DFT results

We ran r2SCAN on Nb4LaNaO12 (P2, No. 3) and found that its density is 5.00 g cm⁻³, its energy relative to competing phases is 13 meV atom⁻¹ and its cohesive energy per atom is 6.63 eV per atom.
We ran r2SCAN+D4 on Li3BiSe2Br2 (R-3m) and found that its density is 5.06 g cm⁻³ and its energy relative to competing phases is 13 meV atom⁻¹.
We ran r2SCAN on PdNa2 (I4/mmm, No. 139) (non-spin-polarized) and found that its density is 3.61 g cm⁻³, its cohesive energy per atom is 2.09 eV per atom and its DOS(E_F) is 0.293 per eV per atom.
We ran r2SCAN on GaMgGe (P4/nmm, No. 129) and found that its density is 4.85 g cm⁻³, its cohesive energy per atom is 2.83 eV per atom and its DOS(E_F) is 0.258 per eV per atom.
When SnRe3SbAs5 (Fmm2, No. 42) is calculated with r2SCAN+rVV10, the density is 10.92 g cm⁻³, the energy relative to competing phases is 5 meV atom⁻¹ and the cohesive energy per atom is 4.65 eV per atom.
When BeSc3N (Pm-3m, No. 221) is calculated with r2SCAN+rVV10, the density is 3.20 g cm⁻³, the cohesive energy per atom is 5.18 eV per atom and the DOS(E_F) is 0.353 per eV per atom.
We ran r2SCAN+rVV10 on BaGeP2Se6 (P21) and found that its density is 4.55 g cm⁻³, its energy relative to competing phases is 44 meV atom⁻¹ and its cohesive energy per atom is 3.63 eV per atom.
We ran r2SCAN on HgGa2Te4 (Cmc21) and found that its density is 6.15 g cm⁻³ and its cohesive energy per atom is 2.53 eV per atom. In experiments on HgGa2Te4 (defect chalcopyrite or defect stannite), the density is 6.42 g/cm³ (298 K).
We ran r2SCAN+rVV10 on BeLiKF4 (I-4, No. 82) and found that its density is 2.12 g cm⁻³ and its cohesive energy per atom is 4.75 eV per atom.
When β-NbBiO4 is calculated with r2SCAN, the density is 7.36 g cm⁻³, the energy relative to competing phases is 8 meV atom⁻¹ and the cohesive energy per atom is 5.64 eV per atom. In the lab, NbBiO4 (phase not stated) shows a density of 7.297 g/cm³ (from XRD lattice parameters).
We ran r2SCAN+rVV10 on SnCdAs2 (R-3m, No. 166) and found that its density is 7.04 g cm⁻³, its energy relative to competing phases is 133 meV atom⁻¹, its cohesive energy per atom is 2.78 eV per atom and its DOS(E_F) is 0.54 per eV per atom. As measured, SnCdAs2 (chalcopyrite, I-42d) has a density of 5.72 g/cm³.
When Cu3Ba2KP3 (P-6m2, No. 187) is calculated with r2SCAN+rVV10, the density is 4.84 g cm⁻³, the energy relative to competing phases is 30 meV atom⁻¹, the cohesive energy per atom is 3.87 eV per atom and the DOS(E_F) is 0.21 per eV per atom.
When Th2HgN2 (I4/mmm, No. 139) is calculated with PBE, the density is 10.49 g cm⁻³, the energy relative to competing phases is -89 meV atom⁻¹, the cohesive energy per atom is 5.98 eV per atom and the DOS(E_F) is 0.43 per eV per atom.
We ran r2SCAN+D4 on Sb(TeO3)F (P21) and found that its density is 5.67 g cm⁻³ and its energy relative to competing phases is 14 meV atom⁻¹.
When rocksalt AgCl (Fm-3m, No. 225) is calculated with r2SCAN+rVV10, the density is 5.72 g cm⁻³, the energy relative to competing phases is -49 meV atom⁻¹ and the cohesive energy per atom is 2.91 eV per atom. Experimentally, AgCl (Fm-3m) has a density of 5.56 g/cm³ (cerargyrite, given as specific gravity) and a cohesive energy of 127 kcal/mol (six-coordinate structure).
When PtOsMoNb (Pmm2, No. 25) is calculated with LDA, the density is 15.90 g cm⁻³ and the DOS(E_F) is 1.09 per eV per atom.